Computed values

DFT-r2SCAN predicts that FeNiRh2 (P4/mmm) has a maximum ρλ over the transport axes of 7.73 ×10⁻¹⁶ Ω m² and a current spin polarization of 24 %.
DFT-r2SCAN gives Ta (No. 223) a minimum Ta–Ta interatomic distance of 2.64 Å.